Computed values

According to PBEsol, the (11-20) surface of CsMgTlCl6 [P312] (6.6 Å film) has a computed minimum direct band gap of 1.926 eV. According to LDA, a neutral ruthenium-on-lanthanum antisite defect in SrLaRu2Si2 [No. 99] (simulation box of 24 atoms) has a density of states within about 0.4 eV of the Fermi energy of 0.756 states/eV per atom. According to MACE-MPA-0 (machine-learned potential), Ga4Al6P5Sb5 [Cm] has a Hill shear modulus of 31.15 GPa, a Young's modulus (Voigt–Reuss–Hill average) of 80.36 GPa, a Poisson's ratio (Hill) of 0.290 and an empirically estimated Vickers hardness of 4.703 GPa. According to LDA, a gold dopant on a mercury site in Ba2Hg [No. 139] (substituted fraction x = 1/9) (remark: doubtful: it includes the strain energy of another functional's geometry) has an energy of substitution of -0.08 eV.